First-principles data

formula	space group	system	functional	work function [eV]
(010)-oriented Y$_2$NiGe$_6$ surface	Amm2	7.9 Å film	LDA	4.21
(10-10)-oriented Y$_2$Fe$_3$Al surface	P6$_3$/mmc	13.4 Å film	HSE06	2.75